Computed values

Al(CH3)3 on Ru(10-15) with 7.4 preadsorbed CH3 per nm² (slab cell with a surface area of 1.35 nm²) was studied in r²SCAN+rVV10//rev-vdW-DF2 (remark: the same calculation in rev-vdW-DF2 missed its lab check on clean surfaces; a bond is so stretched that an adsorbate may be little more than its pieces; the layer rearranges into a higher form than its reference, and a lower one may exist; an adsorbed state may be short-lived), where its adsorption energy (negative if bound) equals -1.63 eV.